Simulation summary

ordered AlSb0.5As0.5 (space group Pmn2_1, no. 31) by HSEsol -> atomic volume 25.5 Å3/atom
Ir2O5Si (space group P-1, no. 2) by HSE06 -> atomic volume 10.8 Å3/atom
Sr3WO6 (space group Cc) by r2SCAN -> atomic volume 14.3 Å3/atom
Cs3BAs2 (space group C2/c) by r²SCAN+rVV10 -> atomic volume 38.3 Å3/atom
Sr2Hf2Ta4N9 (space group C2/m) by r2SCAN -> atomic volume 13.1 Å3/atom
CuCrO4 (space group P21/c) by r²SCAN+rVV10 -> atomic volume 11.8 Å3/atom
CaPd2Sn (space group P63/mmc) by r2SCAN -> atomic volume 20.6 Å3/atom
Mg2SnGeN4 (space group I-4) by r2SCAN -> atomic volume 12.8 Å3/atom
Ga3MnRu2 (space group P-3m1, no. 164) by r2SCAN -> atomic volume 13.6 Å3/atom
CoNi2 (space group R-3m) by r2SCAN -> atomic volume 10.6 Å3/atom
tungsten semicarbide (space group P-31m, no. 162) by r2SCAN -> atomic volume 12.5 Å3/atom
CaLu3CuAu3Si4 (space group P63/mmc) by r2SCAN -> atomic volume 19.5 Å3/atom